1. In2OSr6 (space group No. 225): hybrid DFT (HSE06) DOS near EF (about ±0.2 eV) 1.008 states/eV per atom, elastic stiffness coefficient c11 19.90 GPa, elastic stiffness coefficient c12 31.03 GPa, elastic stiffness coefficient c44 23.23 GPa
2. V5Co (space group Cmmm), +1.5% biaxial strain in the (001) plane: DFT (r2SCAN) atomic volume 12.7 Å3/atom
3. BrClGe (space group No. 12): GLLB-SC directionally averaged hole effective mass (harmonic mean) 1.926 m0
4. Fe5Pt4Ni (space group P4/mmm): PET-OMat-S (machine-learned potential) elastic stiffness coefficient c44 149.3 GPa, Poisson's ratio νH in the Hill approximation 0.260, longitudinal wave velocity of the polycrystalline aggregate 5.056 km s⁻¹, transverse wave speed cT in a polycrystalline solid 2.877 km s⁻¹, θD from elastic constants 406.2 K
5. AuLaSe2 (space group No. 7): MACE-MPA-0+D3(BJ) (machine-learned potential) atomic volume 30.2 Å3/atom
6. D03-ordered AlFe3, uniaxially strained by -2.4% along [111]: DFT (PBEsol) theoretical E_gap 0.00 eV; vs experiment: unstrained AlFe3 (Fm-3m): band gap = 0 eV (metallic, no gap)
7. Ga2LaNi4Y (space group No. 187), ε_biax = +1.2% in the (0001) plane: DFT (r2SCAN) atomic volume 17.5 Å3/atom
8. AgHgKS2 (space group No. 1): vdW-DF-C09 average electron effective mass 0.22 m0
9. rhombohedral BiAlO3 (space group R3c), -1% biaxial strain in the (10-10) plane: DFT (PBEsol) atomic volume 10.8 Å3/atom
10. Ga4Al2N5P (space group Cm), at 6 GPa: r2SCAN0 theoretical minimum direct energy gap 2.105 eV, median photon energy hν for optical transitions 9.045 eV
11. Al4S4SeTe (space group C2/m), on the lattice of Ga4S4SeTe: DFT (PBEsol) ⟨dNN⟩ 2.371 angstrom, ⟨dNN⟩ (Al site, 5-fold coordination) 2.527 angstrom
12. Ag2CoSc3 (space group No. 123): MACE-MPA-0 (machine-learned potential) compression modulus 81 GPa
13. C2H6N10O2 (space group P-1), at 2 GPa: DD-RSH-CAM theoretical E_gap 5.91 eV
14. S5SnTe3V3 (space group No. 156): r2SCAN+D3(BJ) calculated density 5.234 g/cm^3, ⟨dNN⟩ 2.536 angstrom, a-axis lattice constant 3.383 angstrom, unit-cell parameter c 26.08 angstrom, ⟨dNN⟩ (Sn site, 3-fold coordination) 2.525 angstrom
15. Mn4Pd4Pt5 (space group No. 87): vdW-DF (remark: doubtful: it includes the strain energy of another functional's geometry) enthalpy of formation -0.27 eV/atom
16. half-Heusler GePtTi (space group No. 216), ε_biax = +2.4% in the (110) plane: DFT (LDA) theoretical minimum direct energy gap 1.408 eV
17. NbPtAg3Pd (space group P1): SevenNet-0 (machine-learned potential) compression modulus 153 GPa
18. Ag2AlBaMg (space group No. 119), uniaxially strained by +1% along [110]: LAK DOS near EF (about ±0.2 eV) 0.528 states/eV per atom
19. BaNbO6ScSr (space group No. 146): SOGGA theoretical minimum direct energy gap 2.874 eV
20. AgCu7In (space group No. 44): DFT (PBEsol) enthalpy of formation 0.03 eV/atom
21. BP (space group P63/mmc), +1.5% biaxial strain in the (0001) plane, other dimensions held: rev-vdW-DF2 directionally averaged hole effective mass (harmonic mean) 0.356 m0, strain energy per atom 10.89 meV atom⁻¹, mean in-plane stress (negative in compression) 6.595 GPa
22. B2Ni3 (space group No. 71), uniaxially strained by +1% along [001]: DFT (PBEsol) atomic volume 8.4 Å3/atom
23. CdCl6K4 (space group No. 167), ε_biax = -1.5% in the (0001) plane: MACE-MPA-0 (machine-learned potential) strain energy per atom 1.424 meV atom⁻¹, mean in-plane stress (negative in compression) -0.511 GPa
24. AuF5Pb (space group No. 2): SevenNet-0 (machine-learned potential) (remark: doubtful: it relaxed to a cell whose proportions differ from the given one's by over 8%) atomic volume 23.0 Å3/atom
25. Mo7Nb (space group No. 123): revTPSS atomic volume 15.7 Å3/atom
26. C14H8Fe2N6O4S4 (space group No. 2): TM net spin moment 0.05 Bohr magnetons per atom
27. FeGaI6 (space group Cm): PBEsol+SOC maximum atom-resolved spin moment 3.492 Bohr magnetons, maximum magnitude of the site-projected orbital moment 0.157 Bohr magnetons
28. Ba2BiTaO6 (space group R-3): hybrid DFT (HSE06) atomic volume 15.7 Å3/atom
29. AgAsNP (space group No. 5): LAK DOS near EF (about ±0.4 eV) 0.041 states/eV per atom
30. Al5PRu6 (space group No. 71): PET-OMat-S (machine-learned potential) compression modulus 210 GPa
31. Pd6TaZn (space group No. 123), 9 GPa: DFT (LDA) (remark: doubtful) DOS near EF (about ±0.2 eV) 0.419 states/eV per atom
32. AlFeO4 (space group No. 109): hybrid DFT (HSE06) atomic volume 8.9 Å3/atom